Simulation summary

Calculations on an O vacancy with added 2 H near the interface of amorphous Al2O3 on amorphous InGaZnO4 (2.0 Å into the amorphous Al2O3 from interface 1) with r²SCAN (remark: one site in one model; a lower structure may be missing; the passivant doesn't stay bonded at the defect; includes a wider rearrangement of the stack; an unsure charge correction; its depth differs with its charge; not checked against measurements) yield a passivation energy with respect to molecular H₂ for EF at midgap of amorphous InGaZnO₄ (exothermic < 0) of -2.27 eV.
Calculations on In-site Al complexed with added H near the boundary between amorphous Al₂O₃ and the (001) face of bixbyite In₂O₃ (depth into In₂O₃ (bixbyite) from interface 1: 1.1 Å) with r²SCAN (remark: one site in one model; not checked against measurements) yield a defect passivation energy for atom exchange with H₂ molecules at a mid-gap Fermi level in bixbyite-type In₂O₃ (negative when exothermic) of -2.10 eV.
With HSE, we obtain for V_O + H near the interface of a-HfO₂ on a-InGaZnO₄ (a-InGaZnO₄ side of interface 1, d = 1.0 Å) (remark: one site in one model; includes a wider rearrangement of the stack; a lower structure may be missing; the passivant doesn't stay bonded at the defect; not checked against measurements) a passivation energy with respect to molecular H₂ for EF at midgap of amorphous InGaZnO₄ (exothermic < 0) of -2.11 eV.
Calculations on a Si vacancy with added 2 H near the interface of Si3N4 on Si(001) (distance from interface 1 into the Si: 3.8 Å) with HISS (remark: one site in one model; the defect moves or rebonds away from this site; includes a wider rearrangement of the stack; not checked against measurements) yield a reaction energy ΔE for passivation with a reservoir of H₂ molecules (Fermi level in the middle of the silicon band gap, negative when exothermic) of -1.26 eV.
Calculations on an O vacancy with 2 added H near the a-SiO₂/a-InGaZnO₄ interface (model 2) (a-InGaZnO₄ side of interface 2, d = 1.3 Å) with r²SCAN (remark: one site in one model; a lower structure may be missing; the passivant doesn't stay bonded at the defect; an unsure charge correction; not checked against measurements) yield a passivation energy with respect to molecular H₂ for EF at midgap of amorphous InGaZnO₄ (exothermic < 0) of -2.42 eV.
With HSE, we obtain for a Ga dangling bond (backed by three As) with added H near the interface of Al2O3 on In0.5Ga0.5As(110) (0.8 Å into the In0.5Ga0.5As from interface 2, the lower (110) face of In0.5Ga0.5As against Al2O3) (remark: one site in one model; a lower structure may be missing; not checked against measurements) a passivation reaction energy relative to H₂ molecules, with the Fermi level at In₀.₅Ga₀.₅As midgap (negative if exothermic) of 0.20 eV.
Calculations on a •C≡Si3 center with H added close to the SiO₂/4H-SiC{0001} interface (at a depth of 1.0 Å in 4H-SiC, measured from interface 2 between its C face (0001̄) and SiO₂) with HISS (remark: one site in one model; a lower structure may be missing; the same calculation in HSE06 missed its lab check) yield a passivation energy E_pass vs. H₂ molecules at EF = Ev + Eg/2 of 4H-SiC (exothermic if negative) of -2.21 eV.
Calculations on V_O + 2 H near the a-HfO₂/a-In₂O₃ interface (a-HfO₂ side of interface 1, d = 5.4 Å) with r²SCAN (remark: one site in one model; a nearby site is lower; a lower state of another sort isn't counted; a lower structure may be missing; the passivant doesn't stay bonded at the defect; not checked against measurements) yield a passivation energy with respect to molecular H₂ for EF at midgap of amorphous In₂O₃ (exothermic < 0) of -2.83 eV.
Calculations on a vacant Ga site with added H near the interface between amorphous HfO₂ and the amorphous InGa₃Zn₂O₈ beneath it (a-InGa₃Zn₂O₈ side of interface 1, d = 3.0 Å) with HSE (remark: one site in one model; includes a wider rearrangement of the stack; the passivant doesn't stay bonded at the defect; its depth differs with its charge; not checked against measurements) yield a passivation energy with respect to molecular H₂ for EF at midgap of amorphous InGa₃Zn₂O₈ (exothermic < 0) of -2.21 eV.
Calculations on substitutional Al on an In site with added H near the amorphous HfO₂/amorphous In₃GaZn₂O₈ interface (a-In₃GaZn₂O₈ side of interface 1, d = 6.9 Å) with HSE (remark: one site in one model; includes a wider rearrangement of the stack; not checked against measurements) yield a passivation energy with respect to molecular H₂ for EF at midgap of amorphous In₃GaZn₂O₈ (exothermic < 0) of -2.19 eV.
Calculations on a Ga vacancy with added H near the interface of amorphous Al2O3 on amorphous InGa3Zn2O8 (2.2 Å into the amorphous InGa3Zn2O8 from interface 1) with HSE (remark: one site in one model; includes a wider rearrangement of the stack; not checked against measurements) yield a passivation energy with respect to molecular H₂ for EF at midgap of amorphous InGa₃Zn₂O₈ (exothermic < 0) of -2.18 eV.
Calculations on In on Si's site with added H near the interface of HfO2/SiO2 on Si0.75Ge0.25(001) strained to Si (3.0 Å inside Si₀.₇₅Ge₀.₂₅ from interface 1, the top Si₀.₇₅Ge₀.₂₅ (001) surface capped by SiO₂) with HSE (remark: one site in one model; not checked against measurements) yield a passivation reaction energy relative to H₂ molecules, with the Fermi level at Si₀.₇₅Ge₀.₂₅ midgap (negative if exothermic) of 0.41 eV.
Calculations on an In dangling bond (backed by two P and one O) with added H near the interface of Al2O3 on In-terminated InP(001) (0.4 Å into the InP from interface 1, the upper cation-terminated (001) face of InP against Al2O3) with HISS (remark: one site in one model; includes a wider rearrangement of the stack; a lower structure may be missing; not checked against measurements) yield a passivation reaction energy relative to H₂ molecules, with the Fermi level at InP midgap (negative if exothermic) of 0.05 eV.
With r²SCAN, we obtain for an N dangling bond (backed by three Ga) with added H near the interface of SiO2 on the polar faces of Al0.25Ga0.75N (1.1 Å inside Al₀.₂₅Ga₀.₇₅N from interface 2, SiO₂/Al₀.₂₅Ga₀.₇₅N on the (0001̄) N face) (remark: one site in one model; a lower structure may be missing; not checked against measurements) a passivation reaction energy relative to H₂ molecules, with the Fermi level at Al₀.₂₅Ga₀.₇₅N midgap (negative if exothermic) of -2.54 eV.
With r²SCAN+rVV10, we obtain for the H-decorated O dangling bond at an Al–O–Al site near the interface of monolayer MoS₂ capped with amorphous Al₂O₃ (a-Al₂O₃ side of interface 1, d = 1.7 Å) (remark: one site in one model; a lower structure may be missing; not checked against measurements) a passivation reaction energy (negative if exothermic) exchanging atoms with H2 molecules (Fermi level at mid-gap of monolayer MoS2) of -2.10 eV.
Calculations on V_O + H near the interface of a-Al₂O₃ on a-In₃GaZn₂O₈ (a-In₃GaZn₂O₈ side of interface 1, d = 0.4 Å) with r²SCAN (remark: one site in one model; a lower structure may be missing; the passivant doesn't stay bonded at the defect; its depth differs with its charge; not checked against measurements) yield a passivation energy with respect to molecular H₂ for EF at midgap of amorphous In₃GaZn₂O₈ (exothermic < 0) of -1.14 eV.
With r²SCAN, we obtain for a Si dangling bond (backed by three Si, a centre of the Pb family) with added H near the interface of SiO2 on Si(110) (0.9 Å into the Si from interface 2) (remark: one site in one model; a lower structure may be missing; the same calculation in HSE06 missed its lab check) a reaction energy ΔE for passivation with a reservoir of H₂ molecules (Fermi level in the middle of the silicon band gap, negative when exothermic) of -0.99 eV.
With HSE, we obtain for substitutional N on an O site with added H near the amorphous Al₂O₃/amorphous InGaZn₄O₇ interface (a-InGaZn₄O₇ side of interface 1, d = 6.4 Å) (remark: one site in one model; includes a wider rearrangement of the stack; its depth differs with its charge; not checked against measurements) a passivation energy with respect to molecular H₂ for EF at midgap of amorphous InGaZn₄O₇ (exothermic < 0) of -1.67 eV.
With HISS, we obtain for an N dangling bond (backed by three Ga) with added H near the interface of SiO2 on GaN(1-100) (1.0 Å from interface 1 on the GaN side) (remark: one site in one model; a lower structure may be missing; not checked against measurements) a passivation reaction energy relative to H₂ molecules, with the Fermi level at GaN midgap (negative if exothermic) of -2.59 eV.